Calculated properties

compound; space group; functional; result
SrBe3O4; R3; r²SCAN, of the electrons alone, at long wavelengths; "refractive index 1.732; birefringence 0.022"
Ru2VGa; P4/mmm; r2SCAN; volume 13.3 Å³/atom